Computed values

A surface Co atom (bonded to 7 Si, and to Al of the adsorbate; 0.6 Å below the adsorbate-free surface's top heavy atom) beside reacted AlMe2(OiPr) (split into C4H10AlO (on Co and Si) and CH3 (on Si)) on adsorbate-free CoSi2(111) cut to expose an intact Si-Co-Si sandwich layer (coverage = 0.91/nm2) was studied in PBEsol ΔSCF on r2SCAN+rVV10 geometries (remark: its lab check passed, but had no case like this; other products may be lower), where its Co 2p3/2 CLS relative to the substrate component equals -0.02 eV.
Within PBEsol ΔSCF on r2SCAN+rVV10 geometries, a surface Co atom (bonded to H and 9 Co, and to S of the adsorbate; 0.1 Å above the adsorbate-free surface's top heavy atom) beside reacted PhSH (split into C6H5S (on Co) and H (on Co)) on bare Co(0001) slab (coverage = 1.19/nm2) (remark: its lab check passed, but had no case like this; other products may be lower; about the mean of a spin-split line) is found to have a Co 2p3/2 CLS relative to the substrate component of -0.12 eV.
Within r2SCAN ΔSCF on r2SCAN+rVV10 geometries, a Co atom (in a molecule with no bond to the surface; bonded to 5 C and Co; one of 2 alike) of intact adsorbed dicobalt hexacarbonyl tert-butylacetylene on amorphous SiO2 surface at a coverage of 4.1 OH per nm² (coverage = 0.69/nm2) (remark: not checked against measurements; one small patch, and a learned potential made the glass; the surface is metastable, as it has a lower form; less sure for a transition metal in a compound) is found to have a core-level Co 2p3/2 binding-energy shift (relative to Co bonded to 5 C and Co in gaseous CCTBA) of -0.63 eV, an initial-state part of the Co 2p3/2 shift (relative to Co bonded to 5 C and Co in gaseous CCTBA) of 0.00 eV and a final-state (screening) part of the Co 2p3/2 shift (relative to Co bonded to 5 C and Co in gaseous CCTBA) of -0.63 eV.
Within r2SCAN ΔSCF on r2SCAN+rVV10 geometries, a Co atom (bonded to 7 C, and to Al of the surface) of intact adsorbed CoCp(CO)2 on pristine NiAl (110) facet (coverage = 1.08/nm2) (remark: not checked against measurements; less sure for a transition metal in a compound) is found to have a core-level Co 2p3/2 binding-energy shift (relative to Co bonded to 7 C in gaseous CoCp(CO)2, after adding the adsorbate-free surface's work function) of -2.60 eV, an initial-state part of the Co 2p3/2 shift (relative to Co bonded to 7 C in gaseous CoCp(CO)2, after adding the adsorbate-free surface's work function) of 0.65 eV and a final-state (screening) part of the Co 2p3/2 shift (relative to Co bonded to 7 C in gaseous CoCp(CO)2, after adding the adsorbate-free surface's work function) of -3.25 eV.
A Co atom (in C2CoNO3; bonded to N and 2 C, and to 3 Rh of the surface) of reacted Co(CO)3(NO) (split into C2CoNO3 (on Rh) and CO (on Rh)) on bare Rh(111) slab (coverage = 1.01/nm2) was studied in PBEsol ΔSCF on r2SCAN+rVV10 geometries (remark: not checked against measurements; other products may be lower; less sure for a transition metal in a compound), where its ΔEB(Co 2p3/2) with Φ of the adsorbate-free surface added, referenced to the Co site bonded to N and 3 C in gaseous Co(CO)3(NO) equals -3.32 eV.
A Co atom (bonded to 3 C and N, and to 2 Al and Ru of the surface) of intact adsorbed Co(CO)3(NO) on pristine RuAl (110) facet (coverage = 1.00/nm2) was studied in PBEsol ΔSCF on r2SCAN+rVV10 geometries (remark: not checked against measurements; at best metastable, as a reacted form is lower; less sure for a transition metal in a compound), where its ΔEB(Co 2p3/2) with Φ of the adsorbate-free surface added, referenced to the Co site bonded to N and 3 C in gaseous Co(CO)3(NO) equals -3.85 eV.